First-principles data

bulk diffusion of F in Ru
functional: DFT-PBEsol
remark: the same calculation in r2SCAN missed its lab check
energy of the substitutional F above the most stable state of F there: 0.00 eV
energy of the interstitial F above the most stable state of F there: 1.48 eV